According to r²SCAN, a (110)-oriented surface of MgRh2Sn (space group Fm-3m) has a specific surface energy of 1.37 J/m².

According to r2SCAN+rVV10, a (10-11)-oriented surface of NaCuTe (space group P6_3/mmc) has a specific surface energy of 0.49 J/m².

At the r²SCAN level, a (10-11)-oriented surface of Mg2Ni5B2 (space group R-3m) (no spin) shows a specific surface energy of 1.92 J/m².

According to r2SCAN+rVV10, the (20-23) surface of Zr2TlN (space group P63/mmc) has a specific surface energy of 1.77 J/m².

According to r2SCAN+rVV10, a (101)-oriented surface of KPtH (space group I4/mmm) has a specific surface energy of 0.19 J/m².

At the GGA-PBE level, the (001) surface of BaPtCd2 (space group Cmcm) shows a specific surface energy of 0.56 J/m².

At the r2SCAN+rVV10 level, a (111)-oriented surface of PtTl2 (space group Fm-3m) shows a specific surface energy of 0.69 J/m².

According to r²SCAN, a (10-10)-oriented surface of Li2AcRh3 (space group P6/mmm) has a specific surface energy of 1.17 J/m².

At the rev-vdW-DF2 level, a (001)-oriented surface of AgSnF7 (space group P-1) shows a specific surface energy of 0.11 J/m².

According to r2SCAN+rVV10, the (331) surface of Au2Al (space group Fm-3m) has a specific surface energy of 1.12 J/m².

According to r²SCAN, the (112) surface of YRhSi3 (space group I4mm) has a specific surface energy of 1.30 J/m².

According to r2SCAN+rVV10, the (10-10) surface of AuPb2 (space group P63mc) (remark: perhaps lowered by a distortion) has a specific surface energy of 0.60 J/m².

At the r2SCAN+rVV10 level, a (100)-oriented surface of thallium nitrite (TlNO2) (space group Amm2) (remark: perhaps lowered by a distortion) shows a specific surface energy of 0.30 J/m².

According to r²SCAN, a (10-14)-oriented surface of BaPt3 (space group R-3m) has a specific surface energy of 1.10 J/m².

According to r2SCAN+rVV10, the (111) surface of NaIn2Cl3 (space group Cmmm) has a specific surface energy of 0.17 J/m².

According to r2SCAN+rVV10, a (10-12)-oriented surface of BaAgSb (space group P6_3/mmc) has a specific surface energy of 0.75 J/m².

At the r²SCAN level, a (10-11)-oriented surface of omega-hafnium shows a specific surface energy of 2.01 J/m².

According to r2SCAN+rVV10, the (001) surface of ThHgSn4 (space group P4/mmm) has a specific surface energy of 0.42 J/m².

At the r2SCAN+rVV10 level, a (110)-oriented surface of cubic antiperovskite Ca3SnO shows a specific surface energy of 1.08 J/m².

According to r²SCAN, the (10-13) surface of BaAgGe (space group P63/mmc) has a specific surface energy of 0.71 J/m².

At the GGA-PBE level, a (001)-oriented surface of CrB-type zirconium monosilicide shows a specific surface energy of 1.79 J/m².

According to r2SCAN+rVV10, a (10-1)-oriented surface of RbIn3Br4 (space group P-1) (remark: perhaps lowered by a distortion) has a specific surface energy of 0.18 J/m².

At the GGA-PBE level, the (105) surface of Pd2ZnH2 (space group I4/mmm) shows a specific surface energy of 0.81 J/m².

At the r²SCAN level, a (001)-oriented surface of ZrGa (space group I4_1/amd) shows a specific surface energy of 1.54 J/m².